Simulation summary

| Compound | System | Functional | Remark | C_Q(¹⁷O) [MHz] | EFG asymmetry parameter η |
|---|---|---|---|---|---|
| amorphous InGaZnO<sub>4</sub> | O atom (neighbours Ga at 1.90 Å (which has 4 O), Zn at 2.14 Å (4 O), In at 2.18 Å (4 O), Zn at 2.22 Å (4 O); 2.51 Å from the defect) at an O vacancy (charge +2; the missing O was bonded to 1 Ga and 3 Zn; nearest metals Zn at 2.1 Å, Zn at 2.1 Å, Ga at 2.1 Å, Zn at 2.3 Å and Ga at 3.1 Å) | LAK on r2SCAN geometries | such values missed their lab check; a learned potential made the glass; the sign means little, as η is near 1 | -2.39 | 0.92 |